Computed values

According to r2SCAN+U, Fe1 O6 Sn1 Sr2 in P4/mmm has a volume-normalized absorption cross section of a small nanosphere in water (400–700 nm) of 8.9 μm²/μm³ and a volume-normalized absorption cross section of a small nanosphere in water (700–1350 nm) of 12 μm²/μm³. At the r2SCAN+rVV10 level, Na2CaCeSe4 in P2/m shows an electron effective mass m_n* (density of states) of 42 m0, an effective density of states in the conduction band at 300 K of 6.8e+21 cm^-3, an energy separation between the two lowest conduction bands of 0.00 eV, an effective mass of holes of 1.9 m0, a valence-band density-of-states effective mass of 4.2 m0 and an effective density of states for holes at T = 300 K of 2.1e+20 cm^-3. According to r2SCAN meta-GGA, Ga3 Mg1 Zn2 in Cmmm has a Fermi-level density of states of 0.30 per eV per atom. At the r2SCAN meta-GGA level, F6 Na1 Rh1 Tl2 in Fm-3m shows a mean Bader basin volume V_Bader of Na of 7.6 Å3, a mean Bader basin volume V_Bader of Tl of 26.3 Å3, a mean Bader basin volume V_Bader of Rh of 11.4 Å3 and a mean Bader basin volume V_Bader of F of 13.5 Å3. According to r2SCAN meta-GGA, Al2 Au1 Fe1 in P4/mmm has a worst-axis ρ_0λ of 18.3 ×10⁻¹⁶ Ω m². According to r2SCAN meta-GGA, Au1 Ga4 Y1 in Cmcm has a V/N of 18.9 A^3/atom. According to r2SCAN+rVV10, As4 Ba3 Ca3 P2 in P-62m has a V/N of 30.3 A^3/atom. According to r2SCAN meta-GGA, Am1 Cl1 O3 Ti1 in C2/m has an electron effective mass of 4.60 m0. According to r2SCAN meta-GGA, double perovskite Sr2CaTeO6 has a dE_g/dP of 71.2 meV/GPa, a calculated V(dE_g/dV) of -8.61 eV, a calculated direct-gap volume deformation potential a_V of -8.54 eV and a bulk modulus under hydrostatic loading of 121 GPa. At the r2SCAN meta-GGA level, Ge3 Ti2 in Cmce shows a V/N of 16.8 A^3/atom. At the r2SCAN meta-GGA level, Co1 S2 V1 in Pnma shows a V NQCC (absolute value) of 2.54 MHz and a highest nuclear quadrupole resonance frequency of vanadium of 0.503 MHz. According to r2SCAN+U, monoclinic FePO4 in P2_1/c has a K/μ of 1.90, a longitudinal sound velocity of 5.76 km/s, a v_t of 3.20 km/s, an average elastic wave velocity v_m of 3.57 km/s, a T_Debye of 442 K and a minimum lattice thermal conductivity of 1.2 W/m-K. According to r2SCAN meta-GGA, Yb2Tl in Pnma has an imaginary part of the interband dielectric function at 0.5 eV of 53, an imaginary part of the interband dielectric function at 0.75 eV of 31, an imaginary part of the interband dielectric function at 1 eV of 29, an imaginary part of the interband dielectric function at 1.25 eV of 28, an imaginary part of the interband dielectric function at 1.5 eV of 23 and an imaginary part of the interband dielectric function at 2 eV of 19. At the r2SCAN+U+rVV10 level, Br6 Cs1 Ni1 Tl1 in P312 shows a nickel site moment of 1.65 μ_B and a bromine site moment of 0.04 μ_B. According to r2SCAN meta-GGA, Pd1 Se2 Sn1 in Pmn2_1 has a 4d-projected electron count per Pd site in the occupied bands of 9.0, a centroid of the occupied Pd 4d PDOS (E_F = 0) of -3.53 eV, a 5s-projected electron count per Sn site in the occupied bands of 1.6, a centroid of the occupied Sn 5s PDOS (E_F = 0) of -7.06 eV, a 5p-projected electron count per Sn site in the occupied bands of 2.1 and a 4p-projected electron count per Se site in the occupied bands of 4.4. According to r2SCAN meta-GGA, Mg8 Y1 Zn4 in I4/mmm has a shortest Zn–Zn bond length of 2.74 Å, a shortest Mg–Zn bond length of 2.80 Å and a shortest Y–Mg bond length of 3.35 Å. According to r2SCAN meta-GGA, B1 Ba2 H1 N2 in Pnma has an electron effective mass of 0.99 m0. According to r2SCAN+rVV10, Ba1 F1 Te1 in C2/m has a K/μ of 1.94, a longitudinal sound velocity of 3.43 km/s, a v_t of 1.89 km/s, an average elastic wave velocity v_m of 2.11 km/s, a T_Debye of 208 K and a minimum lattice thermal conductivity of 0.44 W/m-K. At the r2SCAN+rVV10 shifted to the HSE06 gap level, C8H9F8N4NiP in P4/nmm shows an absorption threshold for vertical transitions at α = 1 μm⁻¹ of 3.83 eV, a calculated excess of the optical onset over the energy gap of 0.17 eV, an absorption threshold for vertical transitions at α = 10 μm⁻¹ of 4.74 eV, an absorption coefficient at 589 nm from direct transitions of 0.00 per μm and a theoretical maximum power conversion efficiency of a 0.5 μm thick solar cell from direct absorption of 0.2 %. At the r2SCAN meta-GGA level, Ir3 Mn1 Sc2 in P6_3/mmc shows a 3d-projected electron count per Sc site in the occupied bands of 1.8, a centroid of the occupied Sc 3d PDOS (E_F = 0) of -2.36 eV, a 3d-projected electron count per Mn site in the occupied bands of 5.6, a centroid of the occupied Mn 3d PDOS (E_F = 0) of -2.78 eV, a 5d-projected electron count per Ir site in the occupied bands of 8.0 and a centroid of the occupied Ir 5d PDOS (E_F = 0) of -3.18 eV. At the HSE06 hybrid DFT level, As1 Cs3 Ge1 Se5 in P2_1/c shows a calculated band gap of 2.74 eV. At the r2SCAN shifted to the HSE06 gap level, Bi2 Cu2 Hf1 O4 S2 in I4/mmm shows a calculated excess of the optical onset over the energy gap of 0.41 eV, an absorption threshold for vertical transitions at α = 10 μm⁻¹ of 2.62 eV, an absorption coefficient at 589 nm from direct transitions of 2.0 per μm and a theoretical maximum power conversion efficiency of a 0.5 μm thick solar cell from direct absorption of 18.1 %. According to r2SCAN meta-GGA, Mg12ZnGa3 in P4/mmm has an unscreened Drude plasma energy of 7.06 eV, a smallest principal Drude plasma energy ħω_p of 6.63 eV, a lowest plasmon energy of 12.06 eV, a plasmonic quality factor −ε_1/ε_2 at 633 nm of 1.7, a solar absorptance α_s (opaque) of 17 % and a fraction of daylight transmitted by a 10-nm-thick film of 19 %. According to r2SCAN+rVV10, C8H14O12Zn in P-1 has an energy separation ΔE to the next valence band of 0.15 eV. According to r2SCAN meta-GGA, Li2 Mg2 Pd1 Ru1 Sn2 in P-4m2 has an electronic density of states N(E_F) with SO coupling of 0.44 per eV per atom. At the r2SCAN meta-GGA level, Hf2 Nb3 Ti2 in R-3m shows a principal EFG component V_zz at the Hf site of -2.67 ×10²¹ V/m², an asymmetry parameter η of the Hf EFG tensor of 0.00, a Hf NQCC (absolute value) of 217 MHz, a highest nuclear quadrupole resonance frequency of hafnium of 46.5 MHz, a principal EFG component V_zz at the Ti site of -0.08 ×10²¹ V/m² and an asymmetry parameter η of the Ti EFG tensor of 0.00. According to r2SCAN+rVV10, As8 Te3 in R-3m has a real permittivity ε′ at 633 nm of 4.5 and an imaginary part of the dielectric function at 633 nm of 44. According to r2SCAN meta-GGA, Ag1 F3 Mg1 in Pnma has a principal EFG component V_zz at the Ag site of -2.81 ×10²¹ V/m², an asymmetry parameter η of the Ag EFG tensor of 0.13, a principal EFG component V_zz at the Mg site of 0.081 ×10²¹ V/m², an asymmetry parameter η of the Mg EFG tensor of 0.65, a Mg NQCC (absolute value) of 0.388 MHz and a highest nuclear quadrupole resonance frequency of magnesium of 0.109 MHz. At the r2SCAN+rVV10 level, Ba1 Ce1 Cs2 Se4 in P2/m shows an E_above_hull of 30 meV per atom, an atomization energy per atom of 4.25 eV per atom and a mass density of 4.85 g cm⁻³. At the r2SCAN meta-GGA level, In2 Nb5 in C2/m shows a compression modulus of 151 GPa. According to HSE06 hybrid DFT, Li1 Mo1 O4 Rb1 in Cc has a calculated band gap of 6.14 eV. According to r2SCAN meta-GGA, B2 In3 Rh6 Sn2 in P-62m has an unscreened Drude plasma energy of 3.52 eV, a smallest principal Drude plasma energy ħω_p of 3.15 eV, a lowest plasmon energy of 13.34 eV, a plasmonic quality factor −ε_1/ε_2 at 633 nm of 0.07, a solar absorptance α_s (opaque) of 44 % and a fraction of daylight transmitted by a 10-nm-thick film of 31 %.